First-principles data

## monoclinic ordered Cd₀.₇₅Hg₀.₂₅Se (Cm)
SevenNet-0+D3(BJ) (machine-learned potential) results
highest zone-centre vibration of the computed cell: 180.3 cm⁻¹
energy of mixing from CdSe and HgSe in the P63mc structure: 3.993 meV/atom

## Cs3Rb5Te4 (Pm)
PET-OMat-S+D3(BJ) (machine-learned potential) results
highest zone-centre vibration of the computed cell: 98.23 cm⁻¹
energy of mixing from Cs2Te and Rb2Te in the Pnma structure: 11.70 meV/atom

## rhombohedral As1 Mg1 Se3 (R3̄)
r²SCAN+D3(BJ) results
highest zone-centre vibration of the computed cell: 308.9 cm⁻¹

## monoclinic Mg1 S2 Te4 Zn5 (Cm)
r2SCAN results
highest zone-centre vibration of the computed cell: 315.3 cm⁻¹
energy of mixing from Zn3STe2 and Mg3STe2 in the Imm2 structure: -8.297 meV/atom

## RbPbSbBr5Cl (P1)
r2SCAN results
highest zone-centre vibration of the computed cell: 200.1 cm⁻¹
energy of mixing from RbPbSbCl6 and RbPbSbBr6 in the P312 structure: -0.474 meV/atom

## 2H-GaCuO₂
PBEsol results
highest zone-centre vibration of the computed cell: 749.3 cm⁻¹

## rhombohedral C1 Li1 Lu1 O6 Si1 (R3)
SevenNet-0 (machine-learned potential) results
highest zone-centre vibration of the computed cell: 1335 cm⁻¹

## cubic I1 Na1 O6 Sr2 (Fm3̄m)
PBEsol results
highest zone-centre vibration of the computed cell: 758.7 cm⁻¹

## triclinic ordered HfCl₂I₀.₅Br₁.₅ (P1)
r²SCAN+D3(BJ) results
highest zone-centre vibration of the computed cell: 298.9 cm⁻¹
energy of mixing from HfCl2Br2 and HfCl2I2 in the P2/c structure: 2.064 meV/atom

## monoclinic Ca4 La1 N4 Y1 (P2/m)
PET-OMat-S (machine-learned potential) results
highest zone-centre vibration of the computed cell: 490.7 cm⁻¹
energy of mixing from Ca2LaN2 and Ca2YN2 in the R-3m structure: 13.29 meV/atom

## ScIn3N4 (P-43m)
r2SCAN results
highest zone-centre vibration of the computed cell: 617.6 cm⁻¹
energy of mixing from InN and ScN in the F-43m structure: 5.054 meV/atom

## triclinic Ag1 Al1 Te3 Zn1 (P1)
PBEsol results
highest zone-centre vibration of the computed cell: 325.0 cm⁻¹